According to HSE06 ΔSCF, a Si atom (bonded to 4 C at 1.88 to 1.89 Å; 6.4 Å into the 4H-SiC from the interface) in a stack of SiO2 on 4H-SiC(1-100) (remark: atoms' shifts narrowly missed their lab check; one small model of the interface; the frozen core made Si's shifts 12% too large in test molecules) has a Si 2p core-level shift with respect to the mean binding energy in the 4H-SiC interior of 0.00 eV.

According to r²SCAN, Ir-substituting Cl at the [001] symmetric tilt Σ5 (310) grain boundary in CsCl-type IrAl (Γ = 1/0.85 atoms/nm²) (remark: not checked against measurements) has a Rice-Wang ΔW_sep per solute, no solute migration to a better surface site after cleavage (< 0 embrittling) of -3.77 eV, a ΔW_sep per unit area, no solute redistribution after cleavage of -0.71 J/m2 and a free-surface segregation energy ΔE_seg^FS in IrAl, relative to the solute on a substitutional bulk site, with the solute where cleavage leaves it (negative = segregation favored) of -6.02 eV.

At the r²SCAN-D4//ωB97X-D3(BJ) level, the Cl-loss channel forming GeBr3⁻ in DEA to gaseous GeClBr3 (remark: not checked against measurements) shows a thermochemical threshold at 0 K of -0.17 eV.

At the transition-state theory on rev-vdW-DF2//r²SCAN+rVV10 level, tricarbonyl(trimethylenemethane)ruthenium adsorbed on a full inhibitor layer of acetylacetone (enol) (bound by Hacac → C5H7O2* + ½ H2; 3.4 per nm²) on clean TiN(100) (surface cell area 1.78 nm², p = 10 Pa) (remark: not checked against measurements; its electronic state is in doubt; with estimated vibrations) shows a log₁₀ of the equilibrium fractional surface coverage of the undissociated molecule at 250 °C, reactions excluded of -10.8.